Compound  Space group  Case  Functional  Remark  Result
trigonal Rb₂Sb₂Al₂O₇  P3̄m1  (101̄0) surface plane, 14.8 Å thick film  DFT-PBEsol  -  CBM depth below vacuum 3.98 eV
cubic MgNi₂Sb  Fm3̄m  Mn_Ni, site fraction 1/16  HISS  -  electronic DOS in a window of about ±0.4 eV centered on the Fermi energy 0.260 states/eV per atom; spin polarization near the Fermi level 1.67 %; total magnetization of the cell 4.538 Bohr magnetons; max. atomic spin moment ms 4.275 Bohr magnetons
triclinic BSeS  P1̄  As_Se, site fraction 1/12  HSE06+D3(BJ)  -  substitution energy E_sub 1.16 eV
orthorhombic Sc₂SiSe  Cmcm  -  r2SCAN+SOC  -  E_f -1.39 eV atom⁻¹
trigonal PbZnSeTe  P3m1  atomically thin sheet, 2-layer  HSE06+D3  doubtful  CBM depth below vacuum 4.60 eV
rhombohedral Ti₃VWC₅  R3m  B_C (site 4 of 5), site fraction 1/20  DFT-PBEsol  -  electronic DOS in a window of about ±0.4 eV centered on the Fermi energy 0.343 states/eV per atom
monoclinic SnGe₉Si₂  Cm  Bi_Ge (site 4 of 9), site fraction 1/27  GFN1-xTB (tight binding)  -  calculated ε(lowest unoccupied) − ε(highest occupied) 0.000 eV
Y₆MnSn₂  -  (101̄0)-oriented film, approximately 14 Å thick, indexed in the ordered unit cell, with Pb on the outermost Sn sites  DFT-r2SCAN  -  electron work function 3.19 eV
monoclinic Hf₅C₄O  C2/m  P_C (site 1 of 2), site fraction 1/12  DFT-r2SCAN  -  unit-cell parameter a 10.89 Å; b lattice parameter 3.297 Å; unit-cell parameter c 8.099 Å; average bond length at the dopant site (6 nearest neighbors) 2.459 Å; ΔV_atom/V_atom 2.976 %
monoclinic Mo₂AsP₂  Cm  -  DFT-r2SCAN  -  mean nearest-neighbour (NN) distance of phosphorus for a coordination number of 4 2.397 Å; mean nearest-neighbour (NN) distance of arsenic for a coordination number of 4 2.477 Å
Li2O  Fm-3m  Se substituting for Li, 1 in 16  r2SCAN+rVV10  -  total magnetization of the cell 1 Bohr magnetons; max. atomic spin moment ms 0.257 Bohr magnetons
CaMgIn  P4/nmm  (100) surface, 17.8 Å film  HISS  doubtful  electronic DOS in a window of about ±0.2 eV centered on the Fermi energy 0.394 states/eV per atom